DFT results

At the r2SCAN+rVV10 level, Si$_2$H$_6$ on the hydroxylated (111) surface of cubic bixbyite In$_2$O$_3$, 3.4 bridging OH nm⁻² (not dissociated, surface concentration 0.56E14 cm-2) (remark: at best metastable, as a reacted form is lower in r2SCAN+rVV10; a bond of the surface opens) shows a VL shift upon adsorption of 0.25 eV.
At the r2SCAN+rVV10 level, Si2H6 adsorbed on hydroxylated β-Ga2O3(010), with 5.8 terminal OH and 5.8 bridging OH per nm² (coverage 0.73 per nm², intact) shows a VL shift upon adsorption of -0.06 eV.